{"compound": "wz-Al0.75Sc0.25N:Mg,Si with 4.17% Mg and 4.17% Si as percentages of all cation sites", "system": "0 GPa, Al32Sc12Si2Mg2N48 quasirandom supercell, single configuration", "method": "GGA-PBEsol", "remark": "not checked against measurements", "lattice constant a [Å]": 3.230, "lattice constant c [Å]": 4.989}
{"compound": "vacancy-compensated In-doped HfO2 (monoclinic, P21/c) with 18.8% In on cation sites and 4.69% vacancies on O sites", "system": "0 GPa, Hf26In6O61 quasirandom supercell, single configuration", "method": "r²SCAN+rVV10", "effective coordination number of In": 5.8, "mean bond length of In [Å]": 2.158, "effective coordination number of Hf": 6.5, "mean bond length of Hf [Å]": 2.119, "effective coordination number of O": 3.4, "mean bond length of O [Å]": 2.126}
{"compound": "C", "space_group": "Fd-3m", "system": "Se on C's site", "method": "DD-RSH-CAM", "emission width at 300 K (hole capture at charge +1) [eV]": 0.59}
{"compound": "anatase TiO2 with 2 Al for Ti and 1 O vacancy in 24 formula units", "system": "lowest arrangement found, stress-free, space group P2/m, the ideal anatase cell's axes a ≤ b, single domain at 0 K and fixed strain", "method": "r²SCAN+rVV10 with PBEsol's Born charges and ε∞", "remark": "this method missed its lab check", "permittivity between fields of ±1 MV/cm (along b)": 52.1, "polarization induced by 1 MV/cm (along b) [μC/cm²]": 4.52, "energy density stored at 1 MV/cm (along b) [J/cm³]": 2.25}
{"compound": "NH2/NH-terminated β-Si3N4(0001) (6.0 NH2 nm⁻², 6.0 NH nm⁻²)", "system": "reaction N-Hf(C5H5)(NMe2)2* + N2H4 → N-Hf(C5H5)(NMe2)(NHNH2)* + HNMe2 (co-reactant's ligand exchange; following N-H* + HfCp(NMe2)3 → N-Hf(C5H5)(NMe2)2* + HNMe2; the grafted Hf is bonded to one NH of the surface), lateral cell area of 1.50 nm²", "method": "HSE06-D3(BJ)//r²SCAN+rVV10", "remark": "not checked against measurements", "adsorption energy before reaction (negative if bound) [eV]": -0.50, "reaction energy (from the separated reactants to the separated products) [eV]": -0.08, "reaction energy (from the separated reactants to the separated products, at the best site found) [eV]": -0.38, "reaction energy (from the separated reactants to the adsorbed products, before desorption) [eV]": 0.03, "desorption energy of the gaseous product [eV]": -0.11}
{"compound": "P42/nmc HfO2 containing 6.25 cation% Gd, 3.12 cation% Si and compensating vacancies on 1.56% of O sites", "system": "0 GPa, Hf29Gd2SiO63 quasirandom supercell, single configuration", "method": "HSE", "remark": "not checked against measurements; the tetragonal cell is distorted, and is tetragonal only on average; the cell is held, and may deform if free", "mean optical permittivity": 4.35}
{"compound": "CH2CCHC adsorbate on Ni(111)", "method": "rev-vdW-DF2", "remark": "this method missed its lab check", "formation energy (against CH4(g) and H2(g)) [eV]": 4.58}
{"compound": "oxygen-deficient Bi-doped rutile TiO2 (2 Ti-site Bi and 1 O vacancy in 12 f.u.)", "system": "most stable configuration found, fully relaxed, Pm symmetry, ideal rutile axes, a ≤ b", "method": "r²SCAN+rVV10", "remark": "this method missed its lab check; the rutile cell is partly reconstructed; the rutile cell can't hold a distortion that may lower it; functionals disagree on whether it's polar; the cell is polar, so this may be a frozen ferroelectric's response; its symmetry isn't settled; undoped rutile TiO2 comes out much too soft", "soft-mode frequency along a [cm-1]": 12, "soft-mode frequency along b [cm-1]": 12, "soft-mode frequency along c [cm-1]": 110, "soft-mode share of the ionic permittivity along a": 0.33, "soft-mode share of the ionic permittivity along b": 0.33, "soft-mode share of the ionic permittivity along c": 0.21}
{"compound": "H-terminated Si(100)-(2×1) (one H per dimer atom)", "system": "etch step (*Si)SiBr3 → *SiBr + SiBr2(g) (SiBr2 leaving; once the site has reacted with 2 HBr), 1.18 nm² slab model", "method": "r²SCAN+rVV10", "remark": "this method missed its lab check on barriers; the saddle may be that of another motion", "activation barrier [eV]": 1.48, "overall barrier (largest rise from any state to a later one, desorption included) [eV]": 1.74}
{"compound": "perovskite NaTaO3", "system": "(001) film at -2% biaxial strain, space group Pnma, pseudocubic axes a ≤ b", "method": "DFT-LDA", "remark": "the same calculation in PBEsol on the r2SCAN+rVV10 structure missed its lab check", "optical permittivity along a": 5.32, "optical permittivity along b": 5.32, "optical permittivity along c": 5.34}
{"compound": "the gas-phase dissociative ionization e⁻ + GaH(OMe)2 → Ga(OMe)2 + H⁺ + 2 e⁻", "method": "CCSD(T)//ωB97X-D3(BJ)", "remark": "not checked against measurements", "thermochemical threshold energy at 0 K [eV]": 17.06}
{"compound": "m-hafnium oxide", "system": "Ar interstitial, chemical potentials referenced to the elemental phases", "method": "r²SCAN with HSE06 band edges", "remark": "a lower state may be missing; not checked against measurements", "formation energy with Fermi level in mid gap [eV]": 6.80, "most stable charge with Fermi level in mid gap [e]": 0.00}
{"compound": "cubic indium phosphide", "space_group": "F-43m, cubic", "system": "substitutional Au on the In site, defect conc. 1E20/cm³, zero charge, 2 unpaired e⁻, temp. 300 K, relaxation-time approx.", "method": "PBEsol (partly with r²SCAN force constants) + T-matrix and Boltzmann transport", "remark": "the same calculation in r2SCAN missed its lab check; leaves out scattering by the defect's spin or reorientation; from a small supercell, whose images affect the defect strongly; sensitive to a small gap between the defect's levels", "phonon frequency (below which 50% of the heat is carried) [THz]": 1.3, "phonon mean free path (below which 50% of the heat is carried) [nm]": 130}
{"compound": "Cd-substituted Pbca Hf0.5Zr0.5O2 (antipolar orthorhombic), Cd/(all cations) = 6.25%, compensating O vacancy site fraction = 3.12%", "system": "0 GPa, Hf15Zr15Cd2O62 quasirandom supercell, single configuration", "method": "HSE06 on r²SCAN+rVV10 geometries", "remark": "not checked against measurements", "highest filled level relative to the polar Pca21 phase's (aligned at the anions) [eV]": -0.15, "lowest empty level relative to the polar Pca21 phase's (aligned at the anions) [eV]": 0.01}
{"compound": "Hf(OEt)4 adsorbed on bare Co(0001)", "system": "molecular adsorption, coverage 0.68 nm⁻²", "method": "rev-vdW-DF2", "remark": "the same calculation in r2SCAN+rVV10 missed its lab check; counts from the monomer, though the vapour can be largely dimers", "adsorption energy (negative if bound) [eV]": -1.86}
{"compound": "reaction TiBr* + H* → Ti* + HBr* on Si-terminated TiSi(210) (axes b < c < a)", "method": "optB88-vdW//rev-vdW-DF2", "remark": "the same calculation in rev-vdW-DF2 missed its lab check; no saddle, and the path may rise further", "energy of the proposed path's top above the separately adsorbed reactants [eV]": 2.47}
{"compound": "gas-phase reaction SeH(NiPr2) → Se + HNiPr2", "method": "transition-state theory on ωB97M(2)//PBE0-D3(BJ)", "remark": "not checked against measurements; the products need a change of spin", "log10 of the high-pressure rate constant in s⁻¹ (200 °C)": -1.8, "log10 of the high-pressure rate constant in s⁻¹ (300 °C)": 0.8, "log10 of the high-pressure rate constant in s⁻¹ (400 °C)": 2.6}
{"compound": "a 4-atom Mo cluster on α-cristobalite SiO2(101) with 4.9 F per nm²", "system": "unreacted with the surface", "method": "GGA-PBEsol", "remark": "the same calculation in r2SCAN+rVV10 missed its lab check; rests on an intact structure that is metastable against reacting with the surface; the flat form isn't level", "energy of the heaped or upright form less the flat-lying form [eV]": -0.18}
{"compound": "SrTiO3 (perovskite, 4 f.u. cell, 1 Zn in place of Ti, 2 La in place of Sr)", "system": "lowest-energy config. found, stress = 0, SG P1, pseudocubic a ≤ b ≤ c", "method": "DFT-LDA", "remark": "not checked against measurements", "lattice constant a [Å]": 3.871, "lattice constant b [Å]": 3.877, "lattice constant c [Å]": 3.880, "volume per formula unit [Å³]": 58.23, "mean bond angle at the anions that join octahedra [degrees]": 160.5, "largest deviation of a cell angle from 90° [degrees]": 0.2}
{"compound": "zinc-blende AlAs", "space_group": "F-43m", "system": "Cl on As's site, in the growth that favours it most, with chemical potentials relative to the elements of -2.37 eV for Cl and -1.25 eV for As", "method": "r²SCAN with HSE06 band edges", "remark": "not checked against measurements", "formation energy with Fermi level at valence band top (charge +2) [eV]": -0.03, "formation energy with Fermi level at valence band top (charge +1) [eV]": 1.55, "formation energy with Fermi level at valence band top (charge 0) [eV]": 2.96, "formation energy with Fermi level at valence band top (charge -1) [eV]": 5.43, "formation energy with Fermi level at valence band top (charge -2) [eV]": 7.58, "formation energy with Fermi level in mid gap [eV]": 2.06}
{"compound": "Ag + Sb system (two neutral atoms in free space)", "system": "head-on approach along the lowest potential curve found, at the stated c.m. energy", "method": "scalar-relativistic MP2", "remark": "not checked against measurements", "distance of closest approach (at 1000 eV) [Å]": 0.719}
{"compound": "underdense amorphous InGaZnO4 of density 5.24 g/cm³", "system": "O atom (of a hydroxyl; neighbours Ga at 1.89 Å (which has 4 O), Zn at 2.02 Å (4 O); H at 0.973 Å; 0.97 Å from the defect) at interstitial H (charge +1; as a hydroxyl; nearest metals Ga at 2.4 Å, Zn at 2.5 Å, Ga at 2.7 Å, Ga at 3.4 Å and Zn at 3.5 Å), broadened by 1 eV, energy scale aligned to the experimental peak of ZnO", "method": "r²SCAN with half a core hole", "remark": "such values missed their lab check; a learned potential made the glass", "onset of the O K-edge absorption (where the cross-section reaches 0.25 Mb) [eV]": 534.09, "centroid of the O K-edge absorption (over 528 to 548 eV) [eV]": 540.14, "peak energy of the O K-edge absorption (1st of 2 peaks) [eV]": 539.6, "peak energy of the O K-edge absorption (2nd of 2 peaks) [eV]": 545.6}
{"compound": "Br adsorbed on clean Cu(111), coverage 1.5 nm⁻²", "system": "A = 0.66 nm² per surface cell", "method": "r²SCAN+rVV10", "remark": "this method missed its lab check on level shifts", "work function [eV]": 4.93, "change in work function from the unmodified surface [eV]": -0.01}
{"compound": "the gas-phase dissociative ionization e⁻ + SrF2 → SrF⁺ + F + 2 e⁻", "method": "CCSD(T)//ωB97X-D3(BJ)", "remark": "not checked against measurements", "thermochemical threshold energy at 0 K [eV]": 11.27}
{"compound": "N3≡Ga• dangling bond near the SiO2/GaN polar-face interfaces", "system": "0.7 Å into the GaN from interface 1, the Ga face, (0001), of GaN against SiO2, total charge 0, reaction: Ga• + H2 → Ga-H + H", "method": "HISS", "remark": "one path at one site in one model; the released atom ends up bonded, not free; the reactants have a lower arrangement; not checked against measurements", "reaction energy (final less initial state) [eV]": -0.07}
{"compound": "SiBCN glass (H atomic fraction 8%, model stoichiometry Si28B24N54C8H10)", "system": "reaction B-N + NH3 → B-NH2 + H-N of one molecule with one B-N bond, selected typical bond: 1.45 Å, target B coordination: 2 N and 1 C, leaving N coordination: 1 B and 2 Si, angles to the bond at that N: 104°, 116°", "method": "r²SCAN on r²SCAN+rVV10 geometries", "remark": "barely checked against measurements; the glass is a bond-switching model; this glass's gap and easiest reactions may be those of defects; probably about 0.2 eV too low, to judge by coupled cluster on molecules; the attacked bond doesn't fully break", "transition-state energy (relative to the free gas and the empty glass) [eV]": 2.52}
{"compound": "bcc Mo(211) with one adsorbed Ta atom per cell", "system": "146 Å² surface cell", "method": "r²SCAN", "mean Mo-Ta bond length between added atoms and the substrate [Å]": 2.81}
{"compound": "the gas-phase dissociative electron attachment e⁻ + GeH2F → GeHF + H⁻", "method": "r²SCAN-D4//ωB97X-D3(BJ)", "remark": "not checked against measurements", "thermochemical threshold energy at 0 K [eV]": 1.31}
{"compound": "clean C54-TiSi2(001)", "system": "reaction H2 → H* + H*, slab cell with a surface area of 1.57 nm²", "method": "RPBE//r²SCAN+rVV10", "remark": "r2SCAN+rVV10 missed its lab check on barriers; the slab has a lower form", "activation barrier (from the adsorbed state) [eV]": 0.45, "transition-state energy (relative to the separated reactants) [eV]": 0.28}
{"compound": "TiB2/o-Hf0.5Zr0.5O2/TiB2 stack in short circuit ((001)-oriented Pca2_1 film, B-terminated (0001) electrodes)", "system": "idealized single-domain stack with sharp interfaces, ordered alloy film of 8 cation planes, its in-plane lattice imposed on TiB2 (AlB2 prototype), polarization taken as the change from cubic fluorite", "method": "LDA on r²SCAN+rVV10 geometries", "remark": "the same calculation in HSE06 missed its lab check", "electron barrier (interface that the polarization points away from) [eV]": 1.80, "electron barrier (interface that the polarization points toward) [eV]": 2.36, "hole barrier (interface that the polarization points away from) [eV]": 2.25, "hole barrier (interface that the polarization points toward) [eV]": 1.68}
{"compound": "O at the coincidence interface of Ir(111) with Al-terminated α-Al2O3(0001)", "system": "substituting on the most open Ir site, one solute atom per 0.77 nm², matched at 3:1 surface cells, rotated by 30°, Al2O3 strained by -1.1% and -1.1%", "method": "r²SCAN", "remark": "not checked against measurements; an idealized interface, with no sites tried inside the Al2O3; the cell's two interfaces act on each other across the thin layer; the solute relaxes over 1 Å off that site", "segregation energy from a substitutional site in bulk Ir (negative if bound) [eV]": -1.68}
{"compound": "gas-phase dissociation SiMeCl3 → SiMeCl2 + Cl", "method": "PBE0-D3(BJ)//ωB97X-D3(BJ)", "remark": "not checked against measurements", "bond dissociation energy at 0 K [eV]": 4.69}